Simulation summary

compound; symmetry; case; theory; bulk modulus [GPa]; experiment
LiCaHGeO₄; P2₁; -; MACE-MPA-0+D3(BJ) (machine-learned potential); 82; -
CaAlSiH; P3m1; -; rVV10; 54; -
Au₂Mg; I4/mmm; -; MACE-MPA-0 (machine-learned potential); 94; -
Sb₂Te₃; R-3m; -; PET-MAD-S 1.6+D3(BJ) (machine-learned potential); 29; bulk modulus = 44.8 GPa (single crystal)
zinc blende GaN; F-43m; -; PBE+D3(BJ); 192; GaN (hexagonal, P63mc): bulk modulus = 188 GPa
ordered Sn₀.₁Si₀.₉; R3m; -; PET-OMat-S (machine-learned potential); 77; -
Hg₃S₂Se; I-4m2; lattice parameters set to Cd₃S₂Se values; LDA; 68; -
YBa2NbO6; P4/mmm; -; MACE-MPA-0 (machine-learned potential); 122; -
AuGaO₂; P6₃/mmc; -; PBE; 152; -
ordered InSb₀.₇₅P₀.₂₅; P-43m; -; LDA; 52; -
ordered HgS₀.₅Se₀.₅; R-3m; -; PET-OMat-S (machine-learned potential); 59; -
MgS; F-43m; -; PBEsol; 58; MgS (Fm-3m): bulk modulus = 78.9 GPa
Pd₂Co₂GeSi₃; Pm; -; PET-OMat-S (machine-learned potential); 159; -
GdIn₃; Pm-3m; -; PBEsol; 61; -
Sc; P6/mmm; -; PBEsol; 56; Sc (α, hcp, P63/mmc): bulk modulus = 56.7 GPa (300 K)
TiMoCo₄; R-3m; -; MACE-MPA-0 (machine-learned potential); 178; -
TiTaNbNi₉; P4mm; -; MACE-MPA-0 (machine-learned potential); 192; -
Mg₂ZrTiO₆; R3; -; SevenNet-0 (machine-learned potential); 148; -
Ga2B2PSb3; R3m; -; MACE-MPA-0 (machine-learned potential); 71; -
Zr₃Co₃GeSi₂; P-6; -; SevenNet-l3i5 (machine-learned potential); 165; -
TiSiC₂; P3m1; -; PBEsol; 192; -
SnPb₂CGe₂; I-4m2; -; PET-OMat-S (machine-learned potential); 49; -
kappa-AlCo3C; Pm-3m; on the lattice of MgCo3C; PBEsol; 215; -
PdPtTe2; P-3m1; -; PBEsol; 125; -
Zn₅HgSe₅Te; P3m1; -; PET-OMat-S (machine-learned potential); 49; -
YSc₆InN₈; C2/m; -; PET-MAD-S 1.6 (machine-learned potential); 182; -
ordered Nb₀.₈Ta₀.₂N; I4/mmm; -; PET-OMat-S (machine-learned potential); 289; -
MoZr2TiSi8; Amm2; -; PET-OMAD-S (machine-learned potential); 141; -
Al8As5Sb3; Cm; -; PET-OMat-S (machine-learned potential); 59; -
Ag; Fm-3m; -; SevenNet-0 (machine-learned potential); 91; bulk modulus = 100.7 GPa (298 K, isothermal)
Hf2CS2; I4/mmm; -; PBE+D3(BJ); 63; -
chalcopyrite MgSiAs₂; I-42d; -; WC; 61; -